Simulation summary

h-BN-like GaN with 16.7% Sc substitution on the cation sublattice, layers constrained to be planar, pinned to the wurtzite polymorph's (0001) surface mesh, biaxial in-plane strain of 0%, cation disorder from a single Ga40Sc8N48 SQS
functional: r²SCAN+rVV10
effective coordination number of Ga: 3.1
mean bond length of Ga: 1.851 Å
effective coordination number of Sc: 4.0
mean bond length of Sc: 2.037 Å
effective coordination number of N: 3.1
mean bond length of N: 1.872 Å